Calculated properties

Q: What does r²SCAN, static, by perturbation theory give for NbSI2 (space group #5)?
A: The powder-averaged static SHG coefficient is 31.21 pm/V and the maximum co-polarised NLO coefficient d in the static limit is 51.96 pm/V.

Task: estimate the r²SCAN, static, by perturbation theory result for NaAsP2S6 (space group P1).
Answer: powder-averaged static SHG coefficient 38.00 pm/V and maximum co-polarised NLO coefficient d in the static limit 86.14 pm/V

Task: estimate the r²SCAN, static, by perturbation theory result for BiTiVO6 (space group #18).
Answer: powder-averaged static SHG coefficient 3.35 pm/V and maximum co-polarised NLO coefficient d in the static limit 4.58 pm/V

Q: What does r²SCAN, static, by perturbation theory give for SrSnV2WO11 (space group #9)?
A: The powder-averaged static SHG coefficient is 4.59 pm/V and the maximum co-polarised NLO coefficient d in the static limit is 7.02 pm/V.

Q: What does r²SCAN, static, by perturbation theory give for Na4Al3Ge3O12I (space group P-43n)?
A: The powder-averaged static SHG coefficient is 0.64 pm/V and the maximum co-polarised NLO coefficient d in the static limit is 0.88 pm/V.

Task: estimate the r²SCAN, static, by perturbation theory result for KSbP2S6 (space group #4).
Answer: powder-averaged static SHG coefficient 15.66 pm/V and maximum co-polarised NLO coefficient d in the static limit 30.70 pm/V

Task: estimate the r²SCAN, static, by perturbation theory result for Zn2(BF4)As (space group #122).
Answer: powder-averaged static SHG coefficient 2.33 pm/V and maximum co-polarised NLO coefficient d in the static limit 3.19 pm/V